DFT results

When the reaction GaBr* + 2 F* → Ga vacancy + GaF2Br(g) at a top Ga atom (originally bonded to 3 F and 2 O) on fluorinated β-Ga2O3(010), with 11.6 F per nm² (1.37 nm² cell) is calculated with RPBE//r²SCAN+rVV10 (remark: not checked against measurements; the surface is metastable, as it has a lower form), the desorption energy of the etch product is 2.05 eV.

We ran r²SCAN+rVV10 on an unsupported 8-cation-layer ZrO₂ (011) slab cleaved from the centrosymmetric orthorhombic Pbcn phase (indexed on a 5.0 × 5.6 × 5.2 Å cell, with 2 H2O taken up on each face per 38 Å² cell) (remark: not checked against measurements; the Pbcn crystal isn't quite a minimum; it may have no barrier to the lower form; only metastable) and found that its change from the bulk in the spacing between cation layers 1 and 2 (counted from the surface, mean of both faces) is -4.2 %, its change from the bulk in the spacing between cation layers 2 and 3 (counted from the surface, mean of both faces) is 0.4 %, its change from the bulk in the spacing between cation layers 3 and 4 (counted from the surface, mean of both faces) is -0.3 % and its change from the bulk in the spacing between cation layers 4 and 5 (counted from the surface, mean of both faces) is 0.3 %.

We ran HSE06 on one added water molecule (whole or as two hydroxyls) in amorphous In-Zn oxide (In:Zn = 1:2) (at a site beside a void where it rests at charge 0 as two hydroxyls, with O bonded to In at 2.12 Å, In at 2.20 Å, and O bonded to Zn at 1.99 Å, In at 2.25 Å, In at 2.33 Å, Fermi level at the conduction band minimum, against water vapour) (remark: a learned potential made the glass; not checked against measurements, and a related check on crystals missed; without dispersion; one site in one model) and found that its formation energy (charge 0) is -0.30 eV.

We ran r2SCAN on a freestanding 0.44 nm (110) film of silver (Ag) [Fm-3m] (3 atomic layers, 300 K, current along [001]) (remark: not checked against measurements) and found that its ballistic conductance per width (Fermi level shifted by -0.2 eV) is 4.94 G₀/nm, its ballistic conductance per width (Fermi level shifted by -0.1 eV) is 5.10 G₀/nm, its ballistic conductance per width (Fermi level shifted by +0.1 eV) is 5.32 G₀/nm and its ballistic conductance per width (Fermi level shifted by +0.2 eV) is 5.41 G₀/nm.

We ran HSE06 + Boltzmann transport with a constant mean free path on In₂Pt₈As [P4/mmm] (r2SCAN structure) (remark: the same calculation in r2SCAN missed its lab check) and found that its ordinary weak-field Hall coefficient at 295 K (negative if electron-like) (field along a) is 6.68 ×10⁻¹⁰ m³/C, its ordinary weak-field Hall coefficient at 295 K (negative if electron-like) (field along c) is 9.71 ×10⁻¹⁰ m³/C and its ordinary weak-field Hall coefficient at 295 K (negative if electron-like) (averaged over directions) is 7.69 ×10⁻¹⁰ m³/C.

We ran ωB97X-D3(BJ) on gaseous IrBr(CO)3 (name: bromotricarbonyliridium) and found that its Hirshfeld charge on the Ir atom is 0.01 e, its Hirshfeld charge on the Br atom is -0.24 e, its least positive Hirshfeld charge on one carbonyl ligand is 0.01 e and its most positive Hirshfeld charge on one carbonyl ligand is 0.11 e.

When a lone Cu adatom on the Pd-alloyed Mo(110) surface, with Pd in 25% of top-layer sites is calculated with transition-state theory on PBEsol with r²SCAN+rVV10's prefactor (remark: not checked against measurements; the added element's arrangement is assumed), the rate per path of hopping in the easiest direction (25 °C) is 63000 s⁻¹, the rate per path of hopping in the easiest direction (100 °C) is 2e+06 s⁻¹, the rate per path of hopping in the easiest direction (250 °C) is 1.1e+08 s⁻¹ and the rate per path of hopping in the easiest direction (400 °C) is 9.5e+08 s⁻¹.

We ran PBE0-D3(BJ)//ωB97X-D3(BJ) on gaseous SiH3 (name: silyl radical) (remark: not checked against measurements) and found that its vertical ionization energy is 8.96 eV, its vertical electron affinity is 0.84 eV and its anion vertical detachment energy is 1.76 eV.